Simulation summary

Mo₂V₁₂SiGe in Fm-3 / LAK (remark: doubtful: it includes the strain energy of another functional's geometry) / energy of mixing from V6MoSi and V6MoGe in the Pm-3 structure -0.113 meV/atom